Q: What does hybrid DFT (HSE06) give for the (010) face of marcasite-type FeSe2 (film thickness 14.5 Å) (remark: doubtful)?
A: The calculated energy band gap is 0.7 eV.
Experimentally, bulk FeSe2 (Pnnm) has a band gap of 0.9 eV.

Q: What does rSCAN give for a sheet of TaPbPCl [P3m1] (number of layers: 3)?
A: The calculated energy band gap is 0.0 eV.